- BaMg4Si2 (P42/mnm): r2SCAN+rVV10 net moment 0.00 μB/atom
- BiInTe3 (R-3m): r2SCAN+rVV10 net moment 0.00 μB/atom
- hexagonal Cs2SrP6 (P6/m, hexagonal): r2SCAN+rVV10 net moment 0.00 μB/atom
- Th3Tc3Ga8 (Immm): r²SCAN net moment 0.00 μB/atom
- Li2MgB2 (R-3m): r2SCAN+rVV10 net moment 0.00 μB/atom
- tetragonal YCo2BeSi (P4/mmm, tetragonal): r²SCAN net moment 0.00 μB/atom
- tetragonal Li2Sc2Zr2Pt5 (I4/mmm, tetragonal): r²SCAN net moment 0.00 μB/atom
- orthorhombic ThIr (Pnma, orthorhombic): r²SCAN net moment 0.00 μB/atom
- tetragonal CuGaGeSiAs4 (I-4, tetragonal): r²SCAN net moment 0.00 μB/atom
- monoclinic BeGeO3 (C2/m, monoclinic): r²SCAN net moment 0.00 μB/atom
- orthorhombic CsGaSbBr7 (Cmc21, orthorhombic): r2SCAN+rVV10 net moment 0.00 μB/atom
- orthorhombic ReP (Pnma, orthorhombic): r²SCAN net moment 0.00 μB/atom
- orthorhombic Rb7NbAs4 (Pmn21, orthorhombic): r2SCAN+rVV10 net moment 0.00 μB/atom
- monoclinic CsZrI2F5 (P2/m, monoclinic): r2SCAN+rVV10 net moment 0.00 μB/atom
- rhombohedral RbInO2 (R-3m, rhombohedral): HSE06 net moment 0.00 μB/atom
- ScSCl (Pmmn): r2SCAN+rVV10 net moment 0.00 μB/atom
- orthorhombic Zn2(TeO3)Cl2 (Pccn, orthorhombic): r2SCAN+D4 net moment 0.00 μB/atom
- tetragonal Pb4CdTe5 (I4/m, tetragonal): r2SCAN+rVV10 net moment 0.00 μB/atom
- monoclinic In2Ga4O9 (C2/m, monoclinic): r²SCAN net moment 0.00 μB/atom
- tetragonal ThSnSe (P4/nmm, tetragonal): r²SCAN net moment 0.00 μB/atom
- Ba2AlSi3 (P3m1): r²SCAN net moment 0.00 μB/atom
- rhombohedral Sn2TaS2 (R-3m, rhombohedral): vdW-DF-cx net moment 0.00 μB/atom
- rhombohedral RhPb7 (R-3, rhombohedral): r²SCAN net moment 0.00 μB/atom
- AgTaO3 (Pmmm): r²SCAN net moment 0.00 μB/atom